DFT results

model 2 of the SiO₂/Si(001) interface, Si atom (bonded to 1 O at 1.65 Å and 3 Si at 2.31 to 2.38 Å; 1.7 Å from the defect's centre; 1.2 Å into the Si from the interface) at an O vacancy with added H (charge -1; 1.1 Å into the Si from the interface) in a stack
functional: PBEsol ΔSCF on HSE06 geometries
remark: atoms' shifts narrowly missed their lab check; one small model of the interface; the passivant doesn't stay bonded at the defect; the frozen core made Si's shifts 12% too large in test molecules
ΔEB(Si 2p) relative to the same atom in the defect-free system: -1.11 eV
initial-state Si 2p binding energy shift relative to the same atom in the defect-free structure: -0.82 eV
final-state component of the Si 2p CLS vs. the same atom in the defect-free cell: -0.29 eV